Computed values

amorphous InZnO_x (In/Zn = 1/3), In atom (with a share of the trapped electrons; neighbours O at 2.10, 2.13, 2.26, 2.36 and 2.36 Å; nearest metal Zn at 3.00 Å; 2.18 Å from the defect) at an O vacancy (charge 0; the missing O was bonded to 2 In and 2 Zn; nearest metals Zn at 1.8 Å, In at 2.2 Å, In at 2.2 Å, Zn at 2.4 Å and Zn at 3.1 Å); HSE06 ΔSCF on r2SCAN geometries (remark: not checked against measurements; a learned potential made the glass; it may ionize in a larger cell); EB(In 3d) − ⟨EB(In 3d, defect-free film)⟩ 0.03 eV
non-crystalline InGaZnO4 formed by cooling at 3 kelvin per picosecond, In atom (with a share of the trapped electrons; neighbours O at 2.09, 2.15, 2.29 and 2.33 Å; nearest metal In at 2.67 Å; 3.69 Å from the defect) at interstitial H (charge -1; as a hydroxyl; nearest metals Ga at 2.4 Å, Zn at 2.4 Å, In at 2.5 Å, In at 2.8 Å and Ga at 3.3 Å); r2SCAN ΔSCF (remark: not checked against measurements; a learned potential made the glass; it may ionize in a larger cell; metals trap two of the electrons, and in HSE06 such forms are almost never as stable as charge +1; includes a lasting rearrangement of the glass; without the cell's charged background, about 0.2 eV higher per unit of positive charge); EB(In 3d) − ⟨EB(In 3d, defect-free film)⟩ -0.56 eV